First-principles data

tungsten(IV) oxydichloride [C2/m], P = 3 GPa by r2SCAN+rVV10 => theoretical bandgap energy 0.00 eV
FeNb2O6 [P42/mnm] by HSE12 => theoretical bandgap energy 2.34 eV; vs measured: FeNb2O6 (columbite, Pbcn): band gap = 2.08 eV (Fe2+ to Nb5+ charge transfer)
CaTiGe2O7 [C2], (001) in-plane biaxial strain of +0.5% by HSE06 hybrid DFT => theoretical bandgap energy 4.96 eV
Mn4NiAl5 [P4/mmm] by PBEsol+DMFT => theoretical bandgap energy 0.00 eV
Tl2NbBr2I4 [I4/mmm], with the lattice vectors of Cs2NbBr2I4 by HSE06 hybrid DFT (remark: doubtful: a missing or small moment may come from starting with too little spin, or none) => theoretical bandgap energy 0.00 eV
Mg3Sn4GeO8 [Pm] by HSE06 hybrid DFT => theoretical bandgap energy 1.23 eV
Sr3HfTiMnO9 [P3m1] by DD-r2SCANH => theoretical bandgap energy 3.65 eV
Nb3In [Pm-3n], +1.5% axial strain in the [110] direction by HSE06 hybrid DFT => theoretical bandgap energy 0.00 eV; vs measured: unstrained Nb3In (Pm-3n): band gap = 0 eV (a metal, no gap)
PtNi3SiGe [P-6m2], with the lattice vectors of CoNi3SiGe by HSE06 hybrid DFT => theoretical bandgap energy 0.00 eV
CdGeS2 [P4/mmm] by HSE06 hybrid DFT => theoretical bandgap energy 0.00 eV
lead(IV) bromide [C2/c], P = 8 GPa by SCAN0 => theoretical bandgap energy 2.59 eV
AgAl3Bi2Se2 [P-4m2], at 3 GPa by HSE06 hybrid DFT => theoretical bandgap energy 0.56 eV